First-principles data

* amorphous HfO2 with 6.7 OH per nm², reaction O-H* + HfCp2Me2 → O-Hf(C5H5)Me2* + CpH (HfCp2Me2 = bis(cyclopentadienyl)dimethylhafnium) at a full inhibitor layer of (dimethylamino)trimethylsilane (bound by SiMe3(NMe2) + H* → SiC3H9* + C2H7N; 2.5 per nm²), less one molecule per cell,, 1.19 nm² cell: HSE06-D3(BJ)//r2SCAN+rVV10 (remark: not checked against measurements; from a constrained structure, not a true saddle; one patch of a glass that a learned potential made) transition-state energy (relative to the separated reactants) 1.27 eV, activation barrier (from the adsorbed state) 2.55 eV, shift of the transition-state energy by the inhibitor (inhibited less uninhibited surface, each at its best site) 1.40 eV